Simulation summary

orthorhombic TaRhGe [Pnma] by r²SCAN -> mean onsite force constant of the tantalum atoms 172 N/m, mean onsite force constant of the rhodium atoms 212 N/m, mean onsite force constant of the germanium atoms 241 N/m
gamma-CuTi-type ZrAg by r²SCAN -> mean onsite force constant of the zirconium atoms 143 N/m, mean onsite force constant of the silver atoms 85 N/m
monoclinic Ba2As2O5 [P21/c] by r²SCAN -> mean onsite force constant of the barium atoms 95 N/m, mean onsite force constant of the arsenic atoms 394 N/m, mean onsite force constant of the oxygen atoms 168 N/m
monoclinic BiGeTe3 [C2/m] by r2SCAN+rVV10 -> mean onsite force constant of the bismuth atoms 67 N/m, mean onsite force constant of the germanium atoms 48 N/m, mean onsite force constant of the tellurium atoms 69 N/m
cubic Ag6MnGeS8 [F-43m] by r²SCAN -> mean onsite force constant of the silver atoms 55 N/m, mean onsite force constant of the manganese atoms 229 N/m, mean onsite force constant of the germanium atoms 223 N/m, mean onsite force constant of the sulfur atoms 116 N/m
α-manganese(II,III) oxide by r2SCAN+U -> mean onsite force constant of the manganese atoms 265 N/m, mean onsite force constant of the oxygen atoms 197 N/m
monoclinic K3Ca2UTe6 [C2/m] by r2SCAN+rVV10 -> mean onsite force constant of the potassium atoms 31 N/m, mean onsite force constant of the calcium atoms 64 N/m, mean onsite force constant of the uranium atoms 173 N/m, mean onsite force constant of the tellurium atoms 70 N/m
monoclinic Ag2In2TeS3 [C2] by r2SCAN+rVV10 -> mean onsite force constant of the silver atoms 46 N/m, mean onsite force constant of the indium atoms 145 N/m, mean onsite force constant of the tellurium atoms 121 N/m, mean onsite force constant of the sulfur atoms 125 N/m
tetragonal Ba5Gd8Zn4O21 [I4/m] by r²SCAN -> mean onsite force constant of the barium atoms 93 N/m, mean onsite force constant of the gadolinium atoms 238 N/m, mean onsite force constant of the zinc atoms 164 N/m, mean onsite force constant of the oxygen atoms 133 N/m
triclinic C4H14F2N2O10P2U2 [P-1] by r2SCAN+rVV10 -> mean onsite force constant of the fluorine atoms 89 N/m
orthorhombic barium aluminate (BaAl2O4) [Ama2] by r²SCAN -> mean onsite force constant of the barium atoms 89 N/m, mean onsite force constant of the aluminum atoms 479 N/m, mean onsite force constant of the oxygen atoms 269 N/m
orthorhombic Sr2YCu2GaO7 [Ima2] by r²SCAN -> mean onsite force constant of the strontium atoms 112 N/m, mean onsite force constant of the yttrium atoms 176 N/m, mean onsite force constant of the copper atoms 243 N/m, mean onsite force constant of the gallium atoms 355 N/m, mean onsite force constant of the oxygen atoms 169 N/m
YOs2Si2 [I4/mmm] by r²SCAN -> mean onsite force constant of the yttrium atoms 92 N/m, mean onsite force constant of the osmium atoms 291 N/m, mean onsite force constant of the silicon atoms 232 N/m
tetragonal Ba3Sc2S6 [I4/mmm] by r2SCAN+rVV10 -> mean onsite force constant of the barium atoms 62 N/m, mean onsite force constant of the scandium atoms 180 N/m, mean onsite force constant of the sulfur atoms 97 N/m
tetragonal zirconium monosulfide (ZrS) [P4/nmm] by r²SCAN -> mean onsite force constant of the zirconium atoms 125 N/m, mean onsite force constant of the sulfur atoms 136 N/m
monoclinic CuRuTeO6 [C2/c] by r²SCAN -> mean onsite force constant of the copper atoms 86 N/m, mean onsite force constant of the ruthenium atoms 481 N/m, mean onsite force constant of the tellurium atoms 548 N/m, mean onsite force constant of the oxygen atoms 205 N/m
orthorhombic Na2LiGaAs2 [Cmce] by r²SCAN -> mean onsite force constant of the sodium atoms 28 N/m, mean onsite force constant of the lithium atoms 49 N/m, mean onsite force constant of the gallium atoms 122 N/m, mean onsite force constant of the arsenic atoms 103 N/m
triclinic Cu3Nb2O8 [P-1] by r²SCAN -> mean onsite force constant of the copper atoms 202 N/m, mean onsite force constant of the niobium atoms 500 N/m, mean onsite force constant of the oxygen atoms 215 N/m
FeB-type titanium monosilicide [Pnma] by r²SCAN -> mean onsite force constant of the titanium atoms 192 N/m, mean onsite force constant of the silicon atoms 211 N/m
monoclinic potassium tetrafluoromanganate(III) (KMnF4) [P21/c] by r2SCAN+U -> mean onsite force constant of the potassium atoms 40 N/m, mean onsite force constant of the manganese atoms 418 N/m, mean onsite force constant of the fluorine atoms 119 N/m
CaGe4O9 [C2] by r²SCAN -> mean onsite force constant of the calcium atoms 87 N/m, mean onsite force constant of the germanium atoms 540 N/m, mean onsite force constant of the oxygen atoms 290 N/m
BiCr3(BO3)4 [R32] by r2SCAN+U -> mean onsite force constant of the bismuth atoms 170 N/m, mean onsite force constant of the chromium atoms 377 N/m, mean onsite force constant of the boron atoms 603 N/m, mean onsite force constant of the oxygen atoms 347 N/m
orthorhombic In4AsP3 [Amm2] by r2SCAN+rVV10 -> mean onsite force constant of the indium atoms 140 N/m, mean onsite force constant of the arsenic atoms 167 N/m, mean onsite force constant of the phosphorus atoms 163 N/m
orthorhombic Bi2OS2 [Cmc21] by r²SCAN -> mean onsite force constant of the bismuth atoms 117 N/m, mean onsite force constant of the oxygen atoms 115 N/m, mean onsite force constant of the sulfur atoms 79 N/m